formula; system; functional; Ge-Si Wiberg bond order (bond to the leaving group); intrinsic atomic orbital charge on the central Ge [e]; intrinsic atomic orbital charge on the leaving Si [e]; Ge-O Wiberg bond order (forming bond)
transition state in the aqueous oxidation of the Ge-Si bond of GeH(SiH3)2-SiH3 (a cluster model of SiGe) by peracetic acid with HF; "3 further explicit waters, etchant at 1 mol/L, its parts already together, one-step oxidation; at this point: Ge-O forms, Si-O forms, Ge-Si breaks, O-O breaks and 4 H transfers"; ωB97M-V/SMD//B3LYP-D4; 0.74; -0.14; 0.65; 0.14